An In atom (bonded to 4 O; 3.78 Å from the defect) at interstitial H (charge -1; as H on metal; nearest metals Ga at 1.8 Å, In at 1.8 Å, In at 2.9 Å, Ga at 3.0 Å and Ga at 3.3 Å) in a-InGaO (In:Ga = 2:1) was studied in HSE06 on r2SCAN geometries (remark: such values missed their lab check, which had only other elements; a learned potential made the glass; usually not the lowest form at this charge), where its ¹¹⁵In NQCC (C_Q) equals -349 MHz.
An In atom (bonded to 6 O; 3.55 Å from the defect) at an O vacancy (charge +2; the missing O was bonded to 1 In and 2 Ga; nearest metals Ga at 2.1 Å, In at 2.3 Å, Ga at 2.8 Å, In at 3.4 Å and Ga at 3.4 Å) in a-InGaO (In:Ga = 3:1) was studied in HSE06 on r2SCAN geometries (remark: such values missed their lab check, which had only other elements; a learned potential made the glass; includes a lasting rearrangement of the glass), where its ¹¹⁵In NQCC (C_Q) equals 208 MHz.
An In atom (bonded to 6 O; 3.77 Å from the defect) at an O vacancy holding one H (charge -1; as H on metal; the missing O was bonded to 1 In, 1 Ga and 1 Zn; nearest metals Ga at 1.4 Å, In at 1.7 Å, Zn at 2.2 Å, Zn at 3.3 Å and In at 3.5 Å) in InGaZnO4 in the amorphous phase was studied in LAK on r2SCAN geometries (remark: such values missed their lab check, which had only other elements; a learned potential made the glass; metals trap two of the electrons, and in HSE06 such forms are almost never as stable as charge +1), where its ¹¹⁵In NQCC (C_Q) equals -260 MHz.
Within HSE06 on r2SCAN geometries, an In atom (bonded to 6 O; 3.27 Å from the defect) at interstitial H (charge +1; as a hydroxyl; nearest metals In at 2.6 Å, In at 2.7 Å, In at 2.7 Å, Ga at 2.9 Å and In at 3.0 Å) in In-Ga-Zn oxide (amorphous, 10:1:1 metal atomic ratio) (remark: such values missed their lab check, which had only other elements; a learned potential made the glass) is found to have a ¹¹⁵In NQCC (C_Q) of 234 MHz.
Within LAK on r2SCAN geometries, an In atom (bonded to 5 O; 2.95 Å from the defect) at an O vacancy (charge 0; the missing O was bonded to 3 In; nearest metals In at 2.0 Å, Zn at 2.2 Å, In at 2.4 Å, In at 2.5 Å and In at 2.9 Å) in amorphous In-Ga-Zn oxide (In:Ga:Zn = 5:1:3) (remark: such values missed their lab check, which had only other elements; a learned potential made the glass; the structure isn't a minimum in HSE06; it may ionize in a larger cell) is found to have a ¹¹⁵In NQCC (C_Q) of 245 MHz.
Within HSE06 on r2SCAN geometries, an In atom (neighbours O at 2.11, 2.13, 2.16, 2.16, 2.17 and 2.33 Å; nearest metal Zn at 3.11 Å; 2.46 Å from the defect) at interstitial H (charge +1; as a hydroxyl; nearest metals In at 2.4 Å, In at 2.5 Å, In at 2.6 Å, Ga at 3.1 Å and In at 3.1 Å) in In-Ga-Zn oxide (amorphous, 3:1:1 metal atomic ratio) (remark: such values missed their lab check, which had only other elements; a learned potential made the glass) is found to have a ¹¹⁵In NQCC (C_Q) of -161 MHz and a η_Q of 0.66.
Within LAK on r2SCAN geometries, an In atom (bonded to 5 O; to 6 O without the defect; 3.60 Å from the defect) at interstitial H (charge +1; as a hydroxyl; nearest metals In at 2.4 Å, In at 2.6 Å, Ga at 2.7 Å, In at 3.1 Å and In at 3.3 Å) in In-Ga-Zn oxide (amorphous, 2:2:1 metal atomic ratio) (remark: such values missed their lab check, which had only other elements; a learned potential made the glass; includes a lasting rearrangement of the glass; the sign means little, as η is near 1) is found to have a ¹¹⁵In NQCC (C_Q) of 252 MHz.
Within LAK on r2SCAN geometries, an In atom (bonded to 5 O; 3.79 Å from the defect) at interstitial H (charge -1; as H on metal; nearest metals In at 1.9 Å, In at 2.0 Å, In at 2.8 Å, In at 2.8 Å and In at 3.3 Å) in amorphous In2O3 (remark: such values missed their lab check, which had only other elements; a learned potential made the glass; usually not the lowest form at this charge) is found to have a ¹¹⁵In NQCC (C_Q) of 159 MHz.
An In atom (bonded to 6 O at 2.07 to 2.39 Å) in In-Ga-Zn oxide (amorphous, 3:1:2 metal atomic ratio) (quenched, defect-free, sample ID 5) was studied in LAK on r2SCAN geometries (remark: such values missed their lab check, which had only other elements; a learned potential made the glass), where its ¹¹⁵In NQCC (C_Q) equals -226 MHz.
Within HSE06 on r2SCAN geometries, an In atom (bonded to 5 O; 3.41 Å from the defect) at interstitial H (charge -1; as H on metal; nearest metals Ga at 1.7 Å, Zn at 2.0 Å, Zn at 2.4 Å, Zn at 2.8 Å and Zn at 3.2 Å) in In-Ga-Zn oxide (amorphous, 2:1:3 metal atomic ratio) (remark: such values missed their lab check, which had only other elements; a learned potential made the glass; usually not the lowest form at this charge) is found to have a ¹¹⁵In NQCC (C_Q) of 221 MHz.
An In atom (bonded to 5 O; 2.59 Å from the defect) at interstitial H (charge +1; as a hydroxyl; nearest metals Zn at 2.6 Å, In at 2.6 Å, In at 2.6 Å, Zn at 3.0 Å and Ga at 3.0 Å) in In-Ga-Zn oxide (amorphous, 2:1:1 metal atomic ratio) was studied in DFT-r2SCAN (remark: such values missed their lab check, which had only other elements; a learned potential made the glass; the sign means little, as η is near 1), where its ¹¹⁵In NQCC (C_Q) equals -131 MHz and its η_Q equals 0.92.
An In atom (bonded to 5 O and 1 H; to 5 O without the defect; 1.84 Å from the defect) at interstitial H (charge -1; as H on metal; nearest metals Zn at 1.7 Å, In at 1.8 Å, Zn at 2.5 Å, In at 2.8 Å and Zn at 3.3 Å) in a-InZnO (In:Zn = 1:1) was studied in HSE06 on r2SCAN geometries (remark: such values missed their lab check, which had only other elements; a learned potential made the glass; usually not the lowest form at this charge), where its ¹¹⁵In NQCC (C_Q) equals 333 MHz.
Within DFT-r2SCAN, an In atom (bonded to 5 O at 2.11 to 2.16 Å) in a-InZnO (In:Zn = 1:3) (quenched, defect-free, sample ID 4) (remark: such values missed their lab check, which had only other elements; a learned potential made the glass) is found to have a ¹¹⁵In NQCC (C_Q) of 216 MHz and a η_Q of 0.71.
An In atom (bonded to 5 O; 3.62 Å from the defect) at an O vacancy (charge +2; the missing O was bonded to 4 In; nearest metals In at 2.1 Å, In at 2.2 Å, In at 2.4 Å, In at 2.8 Å and In at 3.6 Å) in a-InZnO (In:Zn = 5:1) was studied in DFT-r2SCAN (remark: such values missed their lab check, which had only other elements; a learned potential made the glass), where its ¹¹⁵In NQCC (C_Q) equals 169 MHz and its η_Q equals 0.41.
An In atom (bonded to 5 O; to 6 O without the defect; 2.31 Å from the defect) at an O vacancy (charge 0; the missing O was bonded to 2 In and 1 Ga; nearest metals Ga at 1.4 Å, In at 1.8 Å, In at 2.3 Å, Zn at 2.7 Å and Zn at 3.4 Å) in In-Ga-Zn oxide (amorphous, 4:2:3 metal atomic ratio) was studied in DFT-r2SCAN (remark: such values missed their lab check, which had only other elements; a learned potential made the glass), where its ¹¹⁵In NQCC (C_Q) equals 218 MHz and its η_Q equals 0.03.
Within r2SCAN with semicore states, an In atom (bonded to 5 O at 2.00 to 2.29 Å) in In-Ga-Zn oxide (amorphous, 1:1:4 metal atomic ratio) (quenched, defect-free, sample ID 3) (remark: such values missed their lab check, which had only other elements; a learned potential made the glass) is found to have a ¹¹⁵In NQCC (C_Q) of -201 MHz.
An In atom (bonded to 6 O at 2.09 to 2.28 Å) in In-Ga-Zn oxide (amorphous, 2:1:2 metal atomic ratio) (quenched, defect-free, sample ID 3) was studied in r2SCAN with semicore states (remark: such values missed their lab check, which had only other elements; a learned potential made the glass), where its ¹¹⁵In NQCC (C_Q) equals -125 MHz.
Within HSE06 on r2SCAN geometries, an In atom (bonded to 5 O; 3.52 Å from the defect) at an O vacancy holding one H (charge -1; as H on metal; the missing O was bonded to 1 In, 1 Ga and 1 Zn; nearest metals Ga at 1.6 Å, In at 2.2 Å, Zn at 2.9 Å, In at 3.3 Å and In at 3.5 Å) in In-Ga-Zn oxide (amorphous, 5:1:6 metal atomic ratio) (remark: such values missed their lab check, which had only other elements; a learned potential made the glass; it may ionize in a larger cell; metals trap two of the electrons, and in HSE06 such forms are almost never as stable as charge +1) is found to have a ¹¹⁵In NQCC (C_Q) of -230 MHz.
An In atom (bonded to 6 O at 2.06 to 2.30 Å) in a-InGaO (In:Ga = 1:1) (quenched, defect-free, sample ID 3) was studied in DFT-r2SCAN (remark: such values missed their lab check, which had only other elements; a learned potential made the glass), where its ¹¹⁵In NQCC (C_Q) equals -272 MHz and its η_Q equals 0.14.
An In atom (bonded to 5 O; 2.70 Å from the defect) at interstitial H (charge +1; as a hydroxyl; nearest metals Zn at 2.7 Å, In at 2.7 Å, In at 2.9 Å, Zn at 3.0 Å and In at 3.2 Å) in a-InZnO (In:Zn = 2:1) was studied in LAK on r2SCAN geometries (remark: such values missed their lab check, which had only other elements; a learned potential made the glass; the sign means little, as η is near 1), where its ¹¹⁵In NQCC (C_Q) equals -212 MHz.
An In atom (bonded to 4 O; 3.56 Å from the defect) at interstitial H (charge +1; as a hydroxyl; nearest metals Zn at 2.3 Å, In at 2.5 Å, Zn at 2.6 Å, In at 2.7 Å and Zn at 3.2 Å) in In-Ga-Zn oxide (amorphous, 1:1:2 metal atomic ratio) was studied in LAK on r2SCAN geometries (remark: such values missed their lab check, which had only other elements; a learned potential made the glass), where its ¹¹⁵In NQCC (C_Q) equals -348 MHz.